Sr2La2O5 [Cmce, #64]; GGA-PBEsol; B0: 111 GPa
BaPd5P3 [Cmcm, #63]; r2SCAN meta-GGA; B0: 121 GPa